Simulation summary

H interstitial in amorphous In-Si-O (In:Si = 14:1), 152-atom model no. 5, EF = E_CBM, chemical potential from ½H2 by HISS (remark: a learned potential made the glass; the activation energy is too high, to judge by measurements on In-Ga-Zn oxides) -> E_form,min + E_mig (long-range), charge +1 0.02 eV
the reaction SiBrCl2* → SiCl2* + Br* on Si-terminated HfSi(210) (axes b < c < a) by harmonic transition-state theory on optB88-vdW//rev-vdW-DF2 (remark: the same calculation in rev-vdW-DF2 missed its lab check on barriers) -> log10(k1/s⁻¹), forward step, T = 200 °C 12.2, log10(k1/s⁻¹), forward step, T = 300 °C 12.3, log10(k1/s⁻¹), forward step, T = 400 °C 12.3, log10 of the backward rate constant in site⁻¹ s⁻¹ at 300 °C and unit coverages 9.3
elementary step Ni(PF3)4* → Ni(PF3)3* + PF3* on the Al/Ni termination of NiAl(110) in the presence of 21.9 preadsorbed Ni atoms/nm², simulation cell of 1.64 nm² in the surface plane by r²SCAN+rVV10//rev-vdW-DF2 (remark: the same calculation in rev-vdW-DF2 missed its lab check on clean surfaces' barriers; may include the slab's own magnetism; the program warned about an electronic state; only an estimate, as no saddle converged; further bonds break past the saddle) -> activation energy (Ea) relative to the adsorbed reactant state 0.24 eV, transition-state energy relative to the gas-phase reactant -0.49 eV, transition-state energy relative to that on the clean surface, both referenced to the gas phase -1.49 eV
bare hexagonal La2O3(0001), ordered monolayer of the carboxylic acid C19H38O2 (R-COOH → RCOO* + H*, R = octadecyl, H* on a surface anion) by BEEF-vdW on rev-vdW-DF2 geometries (remark: this kind of calculation missed its lab check; at one density or more, includes a rearrangement of the surface) -> energetically most favorable coverage on a per-molecule basis (out of 2.99, 3.74 and 4.99) 2.99 molecules/nm²
germanium, substitutional arsenic impurity neighboring a single vacancy (As_Ge–V_Ge), at the measured lattice, charge -2, spin 1/2, about Cs symmetry, nucleus: Ge with 4 Ge at 2.45 to 2.46 Å, 4.31 Å from the atom with the most spin, mean of 2 alike by DFT-HSE06 (remark: probably depends on the cell's size; sensitive to the k-mesh; the isotropic part lacks core polarization) -> ⁷³Ge hyperfine principal value A1 (ordered by increasing magnitude) -3.21 MHz, ⁷³Ge A-tensor principal component (second largest in magnitude) -3.28 MHz, largest-magnitude principal value of the ⁷³Ge hyperfine tensor -6.36 MHz
the gas-phase protolysis ScCp2Cl + N2H4 → Sc(NH2NH)Cp2 + HCl by r²SCAN-D4//ωB97X-D3(BJ) (remark: the same calculation in ωB97M-V missed its lab check on transition metals' reaction enthalpies) -> heat of reaction ΔH at 298 K 78.3 kJ/mol
SiH3CH3 adsorbed on Si-terminated Mo3Si(110) precovered with 3.0 CO per nm², 1.35 nm² cell by RPBE//rev-vdW-DF2 (remark: the same calculation in rev-vdW-DF2 missed its lab check on clean surfaces) -> adsorption energy E_ads (negative = bound) -0.70 eV, ΔΔE_ads vs. clean surface (positive = weaker binding) 0.05 eV
clean Al(111) surface, band of the skeletal bend at C bonded to Al and O (mixed with the skeletal bend at Al bonded to 9 Al and C; one mode per cell) at the reacting site after the step Ru(dmbd)(CO)3 → Ru(dmbd)(CO)2* + CO* (dmbd = 2,3-dimethylbutadiene), lateral cell size 1.1 nm² by rev-vdW-DF2 (remark: such values missed their lab check in r2SCAN+rVV10; the product may have lower forms) -> harm. freq. 283 cm-1
clean InAs (110) facet, reaction PH3(g) → PH2* + H* (dissociative adsorption; PH2 goes to the In atom and H to the As atom) at two bonded surface atoms (bare In and bare As), 1.57 nm² slab cell by RPBE//r²SCAN+rVV10 (remark: r2SCAN+rVV10 missed its lab check on barriers) -> forward reaction barrier from the adsorbed state 1.36 eV, ΔETS with reactants at infinite separation as reference 1.21 eV, reverse reaction barrier 1.16 eV
reaction Ru(dmpd)2(g) + 11 O2(g) → Ru(s) + 8 CO2(g) + 6 CO(g) + 11 H2(g), dmpd: 2,4-dimethylpentadienyl by rev-vdW-DF2 (remark: this method missed its lab check, putting depositions too far uphill) -> electronic energy of reaction -35.02 eV, Gibbs reaction energy at 200 °C, all gases at 1 bar each -45.26 eV, Gibbs reaction energy at 300 °C, all gases at 1 bar each -46.96 eV, Gibbs reaction energy at 400 °C, all gases at 1 bar each -48.69 eV
silicon, substitutional bismuth impurity neighboring a substitutional tellurium impurity (Bi_Si–Te_Si), charge 0, spin 1/2, about C3v symmetry, nucleus: Si with 4 Si at 2.35 to 2.36 Å, 3.87 Å from the atom with the most spin, mean of 3 alike by DD-PBE0 on HSE06 geometries (remark: probably depends on the cell's size) -> ∫(ρ↑ − ρ↓) dV over the atom's Voronoi cell 0.011 electrons
single C adatom on the Pd(100) surface by transition-state theory on PBEsol (remark: the same calculation in r2SCAN+rVV10 missed its lab check on barriers; the saddle lies beneath the surface) -> single-path hopping rate in the most favorable direction at 25 °C 5.5e-09 s⁻¹, single-path hopping rate in the most favorable direction at 100 °C 0.00010 s⁻¹, single-path hopping rate in the most favorable direction at 250 °C 7.2 s⁻¹, single-path hopping rate in the most favorable direction at 400 °C 3500 s⁻¹
reaction Cu(dmap)* → Cu(CH3N(CH3)CH2C(CH3)O)* + H* on η2-CuAl(001), dmap: 1-dimethylamino-2-propoxide by non-spin-polarized r²SCAN+rVV10//rev-vdW-DF2 (remark: the same calculation in rev-vdW-DF2 missed its lab check; these minima needn't be the lowest) -> forward energy barrier measured from the nearest reactant-side minimum along the reaction path 1.230 eV, reverse barrier from the local minimum just after the transition state 0.048 eV
a-InGaZnO4 (6.9 OH/nm²), band of the Al-O stretch of O bonded to Al and two Zn (mixed with the skeletal bend at Zn bonded to four O; one mode per cell) at the reacting site before the step O-H* + O-AlCl2* → (O)2AlCl* + HCl (earlier: AlCl3 monomer binds at O-H and loses Cl as HCl), lateral cell size 1.2 nm² by r²SCAN+rVV10 (remark: such values missed their lab check in r2SCAN+rVV10; one small patch, and a learned potential made the glass; other bonds also changed, which the equation doesn't show) -> harm. freq. 839 cm-1, harmonic frequency ω of the deuterated analog (D for H) 848 cm-1
a-In-Ga-O (cation ratio In:Ga = 3:1), In atom (bonded to 5 O; 2.84 Å from the defect) at an O vacancy (charge +2; the missing O was bonded to 3 In; nearest metals In at 2.4 Å, In at 2.6 Å, In at 2.8 Å, In at 2.8 Å and Ga at 2.9 Å) by DFT-r2SCAN (remark: such values missed their lab check, which had only other elements; a learned potential made the glass) -> QCC C_Q for In-115 267 MHz, EFG asymmetry parameter η 0.79
a-Ga-Zn-O (cation ratio Ga:Zn = 1:5), Ga atom (bonded to 4 O; 3.51 Å from the defect) at interstitial H (charge -1; as H on metal; nearest metals Zn at 1.6 Å, Zn at 1.7 Å, Ga at 3.3 Å, Zn at 3.4 Å and Zn at 3.5 Å) by HSE06 on r²SCAN geometries (remark: such values missed their lab check; a learned potential made the glass; usually not the lowest form at this charge; includes a lasting rearrangement of the glass) -> nuclear quadrupole coupling constant C_Q of ⁷¹Ga 14.6 MHz
Os in P63/mmc, Cr migration by the vacancy mechanism, on Os's site, paired with a vacancy of Os by optB86b-vdW on r²SCAN geometries (remark: not checked against measurements) -> activation energy for migration within the (001) plane 2.90 eV, upper bound on the 3D migration barrier 2.90 eV, maximum saddle-point energy of the dopant-moving jumps, with the lowest dopant–vacancy pair as zero 2.05 eV, solute–vacancy binding energy (positive = attractive) -0.05 eV
(Be, Sn) co-doped layered hexagonal GaN with 25% Be and 25% Sn on the cation sites, layers held flat, cell and ions relaxed to zero stress, single Ga24Be12Sn12N48 SQS cell by DFT (LDA) (remark: not checked against measurements) -> ΔE relative to wurtzite 356.5 meV per formula unit
clean Cu(111) surface, intact adsorbed PO(OMe)3, coverage = 1.14/nm2 by r²SCAN on r²SCAN+rVV10 geometries -> work function after adsorption 3.46 eV
gaseous TaF4(NiPr2), name: (diisopropylamido)tetrafluorotantalum by G0W0@ωB97X-D3(BJ)//ωB97X-D3(BJ) (remark: not checked against measurements) -> negative of the energy of occupied level 1 relative to vacuum, counted from the highest, degenerate levels grouped 9.8 eV, negative of the energy of occupied level 2 relative to vacuum, counted from the highest, degenerate levels grouped 12.0 eV, negative of the energy of occupied level 3 relative to vacuum, counted from the highest, degenerate levels grouped 12.7 eV, negative of the energy of occupied level 4 relative to vacuum, counted from the highest, degenerate levels grouped 13.4 eV, negative of the energy of occupied level 5 relative to vacuum, counted from the highest, degenerate levels grouped 13.7 eV, negative of the energy of occupied level 6 relative to vacuum, counted from the highest, degenerate levels grouped 13.9 eV
nickel in Fm-3m, #225, free-standing (111) nanofilm (thickness 0.4 nm), 2-atomic-layer-thick film by DFT-PBEsol -> relaxed interlayer spacing d_1,2 (layers numbered from the top) 1.944 Å
amorphous phase of In-Ga-Zn-O with 1:3:6 cation stoichiometry, O atom (neighbours Ga at 1.83 Å (which has 4 O), Zn at 1.85 Å (3 O), Zn at 2.01 Å (4 O); 2.59 Å from the defect) at an O vacancy (charge 0; the missing O was bonded to 2 Ga and 1 Zn; nearest metals Ga at 1.5 Å, Ga at 1.6 Å, Zn at 2.4 Å, Ga at 3.3 Å and Zn at 3.5 Å), 1 eV smearing, energy calibration from the experimental ZnO peak position by r²SCAN with a full core hole (remark: such values missed their lab check; a learned potential made the glass) -> O K-edge XANES onset energy at σ = 0.25 Mb 531.92 eV, E_centroid (O K-edge XAS, 528–548 eV) 538.80 eV, O K-edge XANES peak energy (peak 1 of 3) 534.7 eV, O K-edge absorption peak energy (2nd of 3 peaks) 537.9 eV, O K-edge absorption peak energy (3rd of 3 peaks) 543.8 eV
bilayer of α-In2Se3-type In2S3 (fourfold side down) on α-In2Se3-type In2S3 (fourfold side up) midway between AcBbA BcCaB and AcBbA CaAbC stacking, strain: -4% biaxial, stacking order: bottom → top, anions: uppercase by DFT (LDA) (remark: not checked against measurements; a layer's own planes slip at some shifts, so it may keep its form only by symmetry) -> E − E(AcBbA BcCaB) 14.93 meV per unit cell, interlayer spacing d (between the facing atomic planes) 3.021 Å
4H-silicon carbide, silicon-on-carbon antisite neighboring fluorine in an interstitial position (Si_C–F_i), most stable configuration of each charge state by DFT-HSE06 (remark: not checked against measurements) -> trap level Et − Ev (3+/1+) 0.69 eV, pressure dependence of the (+3/+1) level above EV, d(ET − EV)/dP 16 meV/GPa, linear pressure coefficient of E_CBM − ε(+3/+1) -14 meV/GPa